Task: estimate the the Bethe-Salpeter equation for an X-ray absorption spectrum (on r²SCAN's bands) result for V3(O2)F13 (P2_1/m) (element: O).
Answer: X-ray absorption cross section at the first maximum of the oxygen K edge from the Bethe–Salpeter equation 2.62 Mb

Q: What does the Bethe-Salpeter equation for an X-ray absorption spectrum (on r²SCAN's bands) give for BaY3(O2)F9 (P-6m2)?
A: The X-ray absorption cross section at the first maximum of the oxygen K edge from the Bethe–Salpeter equation is 6.06 Mb.

Q: What does the Bethe-Salpeter equation for an X-ray absorption spectrum (on r²SCAN's bands) give for SbNOF6 (I213)?
A: The X-ray absorption cross section at the first maximum of the oxygen K edge from the Bethe–Salpeter equation is 10.4 Mb.

Task: estimate the the Bethe-Salpeter equation for an X-ray absorption spectrum (on r²SCAN's bands) result for NOF (Pnma).
Answer: X-ray absorption cross section at the first maximum of the oxygen K edge from the Bethe–Salpeter equation 4.77 Mb